cubic AuAl2 (Fm-3m), constrained to the Al2Cu lattice / PBE / elastic stiffness c44: 55.22 GPa / isotropic Poisson ratio (VRH): 0.392 / longitudinal sound velocity vl (polycrystalline): 5.382 km s⁻¹ / aggregate shear-wave velocity VS: 2.273 km s⁻¹ / θD^el: 302.6 K; vs measured: unstrained AuAl2 (CaF2 type, Fm-3m): Debye temperature = 297 K (calorimetric, from 1.4-4.2 K heat capacity, low-temperature calorimetry)
orthorhombic TiZrNb2O8 (Pmm2) / PBEsol / atomic volume: 10.4 Å3/atom
orthorhombic NbHf2IrO8 (Cmm2) / PBE (remark: doubtful) / average electron effective mass: 0.65 mₑ
Ge7Si3 (R3m), -0.8% biaxial strain in the (10-10) plane / PBE / atomic volume: 22.5 Å3/atom